Calculated properties

HISS run on Ga2AsN in Cm finished: mixing enthalpy with respect to P63mc GaN and P63mc GaAs = 229.9 meV/atom